Q: What does r2SCAN+rVV10 give for P63mc BeO(10-10) on P-421m BaTe3(100)?
A: The work of separation is 0.365 J/m², the shortest distance across is 2.55 Å and the interface dipole is -0.00946 eV.

Task: estimate the r2SCAN+rVV10 result for tetragonal NbRu(110) grown on cubic Cu(100), coincidence cell 3.
Answer: work of separation 3.93 J/m², shortest distance across 2.47 Å and contact potential -0.0536 eV

Task: estimate the r2SCAN+rVV10 result for tetragonal LaOF(101) grown on tetragonal AgAlSe2(101), coincidence cell 2.
Answer: work of separation 0.709 J/m², shortest distance across 1.72 Å and interface dipole -1.17 eV

Q: What does r2SCAN+rVV10 give for tetragonal ZrO2(100) grown on rhombohedral RbLuO2(10-14)?
A: The work of separation is 1.80 J/m², the shortest distance across is 2.09 Å and the interface dipole is 1.93 eV.

Task: estimate the r2SCAN+rVV10 result for hexagonal Hf3Al3C5(0001) grown on trigonal AgScSe2(10-10) (remark: this method failed a lab check: work of separation).
Answer: work of separation 1.78 J/m²

Task: estimate the r2SCAN+rVV10 result for cubic Pt(110) grown on cubic LaSn3(110).
Answer: work of separation 3.82 J/m², shortest distance across 2.63 Å and contact potential 1.33 eV

Q: What does r2SCAN+rVV10 give for orthorhombic ZnAs(001) grown on orthorhombic Ta3N5(001)?
A: The work of separation is 1.31 J/m², the shortest distance across is 1.97 Å and the interface dipole is 1.01 eV.

Task: estimate the r2SCAN+rVV10 result for monoclinic Bi2Se3O10(100) grown on cubic MgS(100).
Answer: work of separation 0.422 J/m², shortest distance across 2.03 Å and interface dipole 0.655 eV

Task: estimate the r2SCAN+rVV10 result for P63/mmc Ti3AlC2(0001) on Pmmn CuTe(001).
Answer: work of separation 2.34 J/m², shortest distance across 2.73 Å and contact potential 0.0128 eV

Task: estimate the r2SCAN+rVV10 result for trigonal Ge2As2Te5(0001) grown on hexagonal WS2(0001).
Answer: work of separation 0.282 J/m², shortest distance across 3.55 Å and interface dipole -0.0524 eV

Task: estimate the r2SCAN+rVV10 result for cubic Au(100) grown on cubic Cu3TaTe4(110), coincidence cell 4 (remark: this method failed a lab check: work of separation).
Answer: work of separation 0.946 J/m²

Task: estimate the r2SCAN+rVV10 result for P4/nmm CuMnAs(100) on Pmn21 Ag3PS4(010) (remark: this method failed a lab check: work of separation).
Answer: work of separation 1.57 J/m²

Task: estimate the r2SCAN+rVV10 result for hexagonal Cr2AlC(10-10) grown on cubic TiNiSn(110) (remark: this method failed a lab check: work of separation).
Answer: work of separation 2.74 J/m²

Q: What does r2SCAN+rVV10 give for orthorhombic Rb2S3(010) grown on tetragonal WO3(001)?
A: The work of separation is 0.603 J/m², the shortest distance across is 2.83 Å and the interface dipole is -3.72 eV.

Task: estimate the r2SCAN+rVV10 result for orthorhombic CrB4(101) grown on hexagonal Hf5Si3(10-10).
Answer: work of separation 3.97 J/m², shortest distance across 2.32 Å and contact potential 1.62 eV

Task: estimate the r2SCAN+rVV10 result for hexagonal TlInS2(10-10) grown on rhombohedral NaInS2(10-14), coincidence cell 3.
Answer: work of separation 0.402 J/m², shortest distance across 2.68 Å and interface dipole -0.644 eV

Task: estimate the r2SCAN+rVV10 result for monoclinic La2SiO5(100) grown on monoclinic TiS3(001).
Answer: work of separation 0.456 J/m², shortest distance across 3.11 Å and interface dipole -0.0884 eV

Q: What does r2SCAN+rVV10 give for cubic TiTc(110) grown on hexagonal Lu(0001)?
A: The work of separation is 3.69 J/m², the shortest distance across is 2.81 Å and the contact potential is 1.05 eV.

Task: estimate the r2SCAN+rVV10 result for hexagonal BN(0001) grown on tetragonal Cu2CdSnTe4(001).
Answer: work of separation 0.283 J/m², shortest distance across 3.24 Å and interface dipole -0.309 eV

Task: estimate the r2SCAN+rVV10 result for Fm-3m Co2MnGa(111) on Fm-3m Cu(111), fit 2.
Answer: work of separation 3.53 J/m², shortest distance across 2.28 Å and contact potential -0.872 eV

Q: What does r2SCAN+rVV10 give for cubic Na(110) grown on cubic ZrW2(111)?
A: The work of separation is 1.66 J/m², the shortest distance across is 2.99 Å and the contact potential is -2.17 eV.

Q: What does r2SCAN+rVV10 give for cubic Al(100) grown on cubic RbI(100) (remark: this method failed a lab check: work of separation)?
A: The work of separation is 0.243 J/m².

Task: estimate the r2SCAN+rVV10 result for trigonal CaZn2As2(0001) grown on hexagonal BN(0001).
Answer: work of separation 0.370 J/m², shortest distance across 3.18 Å and interface dipole 0.642 eV

Q: What does r2SCAN+rVV10 give for monoclinic NbTe2(20-1) grown on hexagonal CdS(11-20) (remark: this method failed a lab check: work of separation)?
A: The work of separation is 0.276 J/m².